Calculated properties

With GGA-PBEsol, we obtain for the (0001) surface of VSn2 [P6422] (9.7 Å film) (remark: doubtful) a magnetization M of 0.19 μB/atom.